{"compound": "C6H18N8O6Se2", "space_group": "No. 2", "method": "rVV10", "Voigt–Reuss–Hill shear modulus [GPa]": 10.48, "Hill Young's modulus E_H [GPa]": 27.29, "Poisson's ratio (Voigt–Reuss–Hill average)": 0.302}
{"compound": "BaNi2Si", "space_group": "No. 194", "method": "MACE-MPA-0 (machine-learned potential)", "Voigt–Reuss–Hill shear modulus [GPa]": 30.35, "Hill Young's modulus E_H [GPa]": 80.04, "elastic stiffness constant C11 [GPa]": 157.4, "elastic stiffness constant C12 [GPa]": 65.83, "elastic stiffness constant C13 [GPa]": 29.37, "elastic stiffness constant C33 [GPa]": 116.0}
{"compound": "Ti2Co3Rh3", "space_group": "R-3m", "method": "PET-OMat-S (machine-learned potential)", "Voigt–Reuss–Hill shear modulus [GPa]": 105.3, "Hill Young's modulus E_H [GPa]": 268.5, "elastic stiffness constant C11 [GPa]": 370.5, "elastic stiffness constant C12 [GPa]": 129.5, "elastic stiffness constant C13 [GPa]": 99.46, "elastic stiffness constant C33 [GPa]": 392.5}
{"compound": "TcAgF6", "space_group": "No. 148", "method": "SevenNet-l3i5 (machine-learned potential)", "Voigt–Reuss–Hill shear modulus [GPa]": 2.42, "Hill Young's modulus E_H [GPa]": 6.72, "elastic stiffness constant C11 [GPa]": 11.99, "elastic stiffness constant C12 [GPa]": 7.61, "elastic stiffness constant C13 [GPa]": 11.76, "elastic stiffness constant C33 [GPa]": 18.54}